SrCrP2O8 (space group C2/m) was studied in r2SCAN+U, where its quadrupole coupling size (Cr) equals 24.9 MHz, its highest NQR line (Cr) equals 13.4 MHz, its field gradient Vzz (P) equals -2.76 ×10²¹ V/m² and its field gradient's asymmetry (P) equals 0.62.